Computed values

When an N vacancy near the interface of Si3N4 on the polar faces of GaN (3.7 Å into the amorphous Si3N4 from interface 2, the N face, (000-1), of GaN against Si3N4, at a site bonded to 3 Si) is calculated with DFT-HSE06 (remark: one site in one model; includes a wider rearrangement of the stack; not converged with the cell's size; this method missed its lab check; includes rebonding), the vertical level above valence band of GaN (charge +2 to +1) is 2.72 eV, the relaxation energy after the vertical transition (charge +2 to +1) is 1.61 eV and the mass-weighted displacement ΔQ between the charge states (+2/+1) is 14.6 amu^½ Å.

When a surface Co atom (bonded to 9 Co, and to Cl of the adsorbate; 0.1 Å above the adsorbate-free surface's top heavy atom; one of 3 alike) beside the adsorbed product of the step MoO2Cl2 → MoO2Cl* + Cl* on bare Co(0001) slab (adsorption density 1.19 nm⁻²) is calculated with r²SCAN+rVV10 (remark: the product may have lower forms), the shortest bond length Co-Co is 2.41 Å, the longest bond length Co-Co is 2.52 Å and the bond length Co-Cl (to the adsorbate) is 2.33 Å.

When diffusion of the pair of substitutional Ge and a vacancy on Si sites along the Σ13 (510)[001] symmetric tilt grain boundary in diamond-cubic Si (Q = 0) is calculated with DD-PBE0 (remark: not checked against measurements), the migration barrier (along [001]) is 2.07 eV, the migration barrier (along [1-50]) is 2.27 eV, the migration barrier in the easiest direction minus the bulk's is 1.50 eV and the migration barrier in the easiest direction minus the bulk's, plus the segregation energy is -0.03 eV.

We ran HSE06 ΔSCF on a Hf atom (bonded to 6 O at 2.00 to 2.37 Å; 2.3 Å from the defect's centre; 3.6 Å into the amorphous HfO2 from the interface) at an O vacancy with added 2 H (charge +4; 5.3 Å into the amorphous HfO2 from the interface) in a stack of amorphous InGaZnO4 capped with amorphous HfO2 (remark: atoms' shifts narrowly missed their lab check; one small model of the interface; includes a wider rearrangement of the stack; the passivant doesn't stay bonded at the defect; the frozen core made Hf's shifts 21% too large in test molecules) and found that its core-level Hf 4f binding-energy shift (relative to the same atom without the defect) is 0.39 eV.

When the first intermediate in the aqueous cleavage of the Si-O bond of Si(OSiH3)2(O⁻)-OSiH3 (a cluster model of SiO2 in an alkali) by acid hydrolysis with H3O⁺ (3 further explicit waters, etchant at 1 mol/L, associative path; at this point: adduct) is calculated with ωB97M-V/SMD//B3LYP-D4, the Si-O Wiberg bond order (bond to the leaving group) is 0.68, the intrinsic atomic orbital charge on the central Si is 1.87 e and the intrinsic atomic orbital charge on the leaving O is -1.02 e.

When a single tungsten adatom on Mo(110) whose surface layer is a quarter Cr is calculated with transition-state theory on r²SCAN+rVV10 with PBEsol's prefactor (remark: not checked against measurements; the added element's arrangement is assumed; the prefactor is assumed, and may be tenfold off), the rate per path of exchange with a surface atom (25 °C) is 5.4e-24 s⁻¹, the rate per path of exchange with a surface atom (100 °C) is 7.4e-17 s⁻¹, the rate per path of exchange with a surface atom (250 °C) is 1e-08 s⁻¹ and the rate per path of exchange with a surface atom (400 °C) is 0.00032 s⁻¹.

When a Ga atom (with a share of the trapped electrons; neighbours O at 1.82, 1.99, 2.01 and 2.09 Å; nearest metal Ga at 2.40 Å; 2.59 Å from the defect) at interstitial H (charge -1; as a hydroxyl; nearest metals Ga at 2.6 Å, In at 2.6 Å, In at 2.6 Å, Ga at 3.1 Å and In at 3.2 Å) in indium gallium oxide (amorphous, 1 In per 1 Ga) is calculated with DFT-r2SCAN (remark: a learned potential made the glass; it may ionize in a larger cell; metals trap two of the electrons, and in HSE06 such forms are almost never as stable as charge +1; includes a lasting rearrangement of the glass), the gain of s electrons in the atom's sphere (relative to the same atom without the defect) is 0.05.

We ran PBEsol on r²SCAN geometries on rhenium diffusion by exchange with a vacancy in NiAl (nickel monoaluminide) [Pm-3m] (substituting for Ni, as a complex with a vacant Ni site) (remark: the same calculation in r2SCAN missed its lab check) and found that its activation energy of diffusion at a fixed vacancy concentration is 3.43 eV.

When an O atom (bonded to 2 Ga and 1 Zn; 2.69 Å from the defect) at interstitial H (charge -1; as H on metal; nearest metals Ga at 1.6 Å, Ga at 2.0 Å, Ga at 2.5 Å, Ga at 3.1 Å and Zn at 3.4 Å) in gallium zinc oxide (amorphous, 2 Ga per 1 Zn) is calculated with HSE06 on r²SCAN geometries (remark: such values missed their lab check; a learned potential made the glass; usually not the lowest form at this charge), the quadrupole coupling C_Q of ¹⁷O is 5.65 MHz.

When the surface reaction SiH2Cl2_ad → SiH2Cl_ad + Cl_ad on Si-terminated TaSi2(10-12) in the presence of 15.7 coadsorbed F per nm² (in-plane cell area 1.53 nm²) is calculated with r²SCAN+rVV10//rev-vdW-DF2 (remark: the same calculation in rev-vdW-DF2 missed its lab check on clean surfaces' barriers; the surface itself rearranges; the layer rearranges into a lower form than its reference; it may split as it lands; the layer has a lower arrangement that the search missed; counts from the reactant's rearranged layer; the top may be too high, as its layer is in a higher form than the reactant's; the search may have missed a lower arrangement of the layer; may include a further rebuilding of the surface), the activation barrier from the adsorbed reactant is 3.20 eV.

When the band of the O-H stretch of weakly hydrogen-bonded OH bonded to Si (the higher in wavenumber of 2 such; 2 modes per cell) at the reacting site before the step O-H* + Ir(EtCp)(cod) → O-Ir(cod)* + EtCpH (cod = 1,5-cyclooctadiene) on α-cristobalite SiO2(101) with 4.9 single silanols per nm² (1.6 nm² cell) is calculated with rev-vdW-DF2 (remark: not checked against measurements), the infrared intensity (per cell, field normal to the surface) is 6.0 km/mol.

When ZrCp2Cl2 adsorbed on Si-terminated ZrSi2(021) (axes c < a < b) is calculated with optB88-vdW//rev-vdW-DF2 (remark: the same calculation in rev-vdW-DF2 missed its lab check on binding energies), the harmonic free energy of adsorption at 10 Pa (200 °C) is 0.22 eV, the harmonic free energy of adsorption at 10 Pa (300 °C) is 0.50 eV and the harmonic free energy of adsorption at 10 Pa (400 °C) is 0.78 eV.

We ran r²SCAN on HSE06 geometries on Ga on Al's site next to interstitial O in α-Al2O3 [R-3c] (charge -1, spin 1/2, about C1 symmetry, nucleus: Al with 6 O at 1.84 to 2.04 Å, 2.73 Å from the atom with the most spin) (remark: this charge is never the stable one) and found that its quadrupole coupling eQVzz/h of ²⁷Al is -7.21 MHz and its net spin on the atom (in its Voronoi cell) is -0.005 electrons.

We ran optB88-vdW//rev-vdW-DF2 on the reaction Cu(hfac)(vtms)* → Cu(hfac)* + vtms* on Al-terminated θ-CuAl2(001) precovered with 13.7 H per nm² (1.83 nm² cell, hfac: hexafluoroacetylacetonate, vtms: vinyltrimethylsilane, SiC5H12) (remark: the same calculation in rev-vdW-DF2 missed its lab check on clean surfaces' barriers; the barrier may be far too high, as the path may not begin at the reactant's lowest pose; the saddle has no imaginary mode on a rigid slab; the surface itself rearranges; the layer rearranges into a higher form than its reference, and a lower one may exist; may include a further rebuilding of the surface; further bonds break past the saddle) and found that its energy of the transition state relative to the gas-phase reactant is -1.78 eV.

When Rh (rhodium) [Fm-3m] (fully relaxed (110)[1-10] shear deformation) is calculated with DFT-r2SCAN, the shear modulus (at small strain) is 127 GPa.

When a loss peak (mostly the Ge-H stretch of GeH bonded to three Ge) in the infrared difference spectrum (after less before, reacting groups only, field normal to the surface, 20 cm-1 line width) of the step Ge-H* + MoO2Cl2 → Ge-MoO2Cl* + HCl on Ge(111) with 100% of its topmost atoms present as Ge–H (one H each) (in-plane cell area of 1.2 nm²) is calculated with r²SCAN+rVV10 (remark: the product may have lower forms), the harmonic wavenumber is 2049 cm-1.

We ran r²SCAN+rVV10 on the reaction Zn* + 2 Cl* + 2 HI(g) → Zn vacancy + ZnI2(g) + 2 HCl(g) at a top Zn atom (originally bonded to 4 Cl) on δ-ZnCl2 cut to expose its (100) plane (surface area of 1.82 nm² per cell) (remark: this method missed its lab check on which materials etch) and found that its overall reaction energy per atom removed is 2.06 eV.

We ran rev-vdW-DF2 on solid Ga(C9H16NO2)3 (C9H16NO2 has SMILES CCOCCN=C(C)C=C(C)[O-]) (molecular solid, space group: P21/c, formula units per primitive cell: 4) and found that its mean Ga-O bond length is 1.998 Å, its mean Ga-N bond length is 2.080 Å, its shortest intermolecular H-H contact is 2.13 Å, its shortest intermolecular O-H contact is 2.44 Å and its shortest intermolecular C-H contact is 2.73 Å.

We ran a mean-field microkinetic model on RPBE//rev-vdW-DF2 (worse than guessing on published processes) on thermal ALD of Ru on Ru(10-15) from Ru(dmbd)(CO)3, then CH3OH (doses: 10 Pa for 2 s then 100 Pa for 10 s, with 5 s purges, dmbd: 2,3-dimethylbutadiene) (remark: this model missed its lab check; every site acts as a step edge in the model; the precursor already loosens a ligand as it lands; the model has no sink for the precursor's carbon, so any that stays limits growth; no growth of Ru, with solid C favoured; that may be false, as this functional puts deposition too far uphill) and found that its net Ru growth per cycle (100 °C) is 0.00 atoms/nm².

When BAs (boron arsenide) [F-43m] (fully relaxed (001)[100] shear deformation) is calculated with DFT-r2SCAN, the true shear stress (at 21% shear strain) is 28.1 GPa, the true shear stress (at 24.5% shear strain) is 31.4 GPa, the true shear stress (at 28% shear strain) is 34.1 GPa, the true shear stress (at 31.5% shear strain) is 36.4 GPa, the true shear stress (at 35% shear strain) is 37.8 GPa and the true shear stress (at 37.2% shear strain) is 38.0 GPa.

We ran transition-state theory with Eckart tunneling on ωB97M-V//ωB97X-D3(BJ) on the gas-phase protolysis TaH3Cp2 + CH3SH → TaH3(CH3S)Cp + CpH (remark: this method missed its lab check on rates; part of the path wasn't followed, so the barrier may be higher) and found that its log10 of the rate constant in cm³ molecule⁻¹ s⁻¹ (100 °C, high-pressure limit) is -39.2, its log10 of the rate constant in cm³ molecule⁻¹ s⁻¹ (200 °C, high-pressure limit) is -33.9, its log10 of the rate constant in cm³ molecule⁻¹ s⁻¹ (300 °C, high-pressure limit) is -30.4 and its log10 of the rate constant in cm³ molecule⁻¹ s⁻¹ (400 °C, high-pressure limit) is -28.0.

We ran r²SCAN-D4//ωB97X-D3(BJ) on the gas-phase protolysis AlH(CH3)2 + PH3 → AlH(CH3)(PH2) + CH4 and found that its reaction enthalpy at 298 K is -53.8 kJ/mol.

We ran PW6B95-D3(BJ)//ωB97X-D3(BJ) on the gas-phase protolysis Mo((CH3)3CN)2Cl2 + CH3OH → Mo((CH3)3CN)2(CH3O)Cl + HCl (remark: the same calculation in ωB97M-V missed its lab check on activation energies; the saddle lies below the separated products) and found that its activation enthalpy at 298 K (from separated reactants, singlet path) is 33.6 kJ/mol.

We ran DFT-r2SCAN on an In atom (bonded to 6 O; 4.00 Å from the defect) at interstitial H (charge +1; as a hydroxyl; nearest metals Zn at 2.4 Å, In at 2.5 Å, In at 2.6 Å, In at 2.7 Å and Zn at 2.8 Å) in indium zinc oxide (amorphous, 2 In per 1 Zn) (remark: such values missed their lab check, which had only other elements; a learned potential made the glass) and found that its quadrupole coupling C_Q of ¹¹⁵In is 141 MHz and its field-gradient asymmetry η is 0.54.

When interstitial O next to interstitial O in cubic Y2O3 [Ia-3] (charge +1, spin 1/2, about C1 symmetry, nucleus: O with 4 Y at 2.22 to 2.35 Å, 2.95 Å from the atom with the most spin) is calculated with DFT-HSE06, the principal ¹⁷O hyperfine value (smallest in size) is 0.53 MHz, the principal ¹⁷O hyperfine value (middle in size) is 0.61 MHz, the principal ¹⁷O hyperfine value (largest in size) is -8.00 MHz and the core-polarization part of the isotropic ¹⁷O hyperfine coupling is 2.24 MHz.

We ran DFT-HSE06 on the complex formed by fluorine at an interstitial site and a manganese-for-gallium substitution (F_i–Mn_Ga) in wurtzite gallium nitride [P63mc] (charge +1, spin 1, about Cs symmetry, nucleus: Ga with 4 N at 1.93 to 1.98 Å, 3.23 Å from the atom with the most spin, mean of 2 alike) (remark: may be spin-contaminated; the isotropic part lacks core polarization) and found that its principal ⁶⁹Ga hyperfine value (smallest in size) is 35.2 MHz, its principal ⁶⁹Ga hyperfine value (middle in size) is 36.1 MHz and its principal ⁶⁹Ga hyperfine value (largest in size) is 38.3 MHz.

When an unsupported (101) thin film of I41/amd anatase TiO2 with a thickness of 6 metal-atom layers (2×1 lateral cell (39 Å²), no adsorbates, 2 substitutional Lu at Ti sites and 1 V_O, dopants in the subsurface cation layer) is calculated with one-shot HSE06 on r²SCAN+rVV10 orbitals and geometries (remark: not checked against measurements), the solution energy (taking up bixbyite Lu2O3 and giving off rutile TiO2) is 1.082 eV per Lu.

When a Cl atom (bonded to Si, and to W of the surface) of intact adsorbed SiH2Cl2 on bare W(110) (coverage 0.88 per nm²) is calculated with RPBE ΔSCF on r²SCAN+rVV10 geometries (remark: its lab check passed, but had no case like this; at best metastable, as a reacted form is lower), the core-level Cl 2p3/2 binding energy (from the Fermi level, calibrated to one measured line) is 198.94 eV.

We ran rev-vdW-DF2 on a 4-atom Rh cluster on hydroxylated monoclinic HfO2(-111), with 2.3 terminal OH and 2.3 bridging OH per nm² (lowest form found, unreacted with the surface) (remark: the same calculation in r2SCAN+rVV10 missed its lab check; may include a change of the surface itself; rests on an intact structure that is metastable against reacting with the surface) and found that its binding energy per atom against isolated adatoms (positive if bound) is 0.78 eV and its energy to detach one atom as an isolated adatom is 2.03 eV.

We ran r²SCAN+rVV10 on a Cl atom (bonded to 3 Ni of the surface) of reacted MoO2Cl2 (split into ClMoO2 (on Ni) and Cl (on Ni)) on bare Ni(111) slab (adsorption density 1.20 nm⁻²) (remark: other products may be lower) and found that its shortest bond length Cl-Ni (to the surface) is 2.28 Å, its longest bond length Cl-Ni (to the surface) is 2.31 Å and its height above the adsorbate-free surface's top heavy atom is 1.8 Å.

We ran r²SCAN on HSE06 geometries on a cobalt-for-gallium substitution (Co_Ga) in InGaZnO4 (IGZO) [P2/m] (Ga and Zn ordered in rows, charge -1, spin 3/2, about Cs symmetry, nucleus: Ga with 5 O at 1.85 to 2.20 Å, 3.31 Å from the atom with the most spin, mean of 2 alike) and found that its net spin on the atom (in its Voronoi cell) is 0.004 electrons.

We ran r²SCAN with semicore states on a Zn atom (bonded to 5 O at 1.99 to 2.18 Å) in indium zinc oxide (amorphous, 1 In per 2 Zn) (non-defective cell, melt-quench realization 5) (remark: such values missed their lab check; a learned potential made the glass) and found that its quadrupole coupling C_Q of ⁶⁷Zn is 15.3 MHz.